Computed values

At the PBEsol level, Zn₂ZrTi (P4mm) (lattice fixed to that of Mg₂ZrTi) shows a mean density of states in a window of roughly ±0.2 eV centred on E_F of 0.795 states/eV per atom, an average band velocity magnitude at E_F of 3.499 10⁵ m/s, a polarization-averaged intraband plasma energy of 4.372 eV, a Drude ħω_p (ab-plane component) of 4.627 eV, a c-axis Drude plasma frequency of 3.811 eV and a mean ρ_0 × λ over crystal directions of 13.18 10⁻¹⁶ Ω m². At the TM level, Y₂TiInN (P4/mmm) shows a mean density of states in a window of roughly ±0.2 eV centred on E_F of 0.575 states/eV per atom, an electron spin polarization in an energy window around E_F of 7.78 % and a maximum atom-resolved spin moment of 0.860 μB. According to PBEsol, rock-salt CdSe (biaxial ε_∥ = +1.2%, (110) plane) has a mean density of states in a window of roughly ±0.2 eV centred on E_F of 0.300 states/eV per atom, an average band velocity magnitude at E_F of 4.131 10⁵ m/s, a strain energy E_s of 2.032 meV atom⁻¹ and an average in-plane stress (σ_xx + σ_yy)/2 (tensile > 0) of 1.260 GPa. According to vdW-DF-C09, Pd₂Ni (I4/mmm) (+1% strain applied along the [001] axis) has a mean density of states in a window of roughly ±0.2 eV centred on E_F of 1.565 states/eV per atom, an average band velocity magnitude at E_F of 2.734 10⁵ m/s, an electron spin polarization in an energy window around E_F of -72.32 % and a maximum atom-resolved spin moment of 0.866 μB.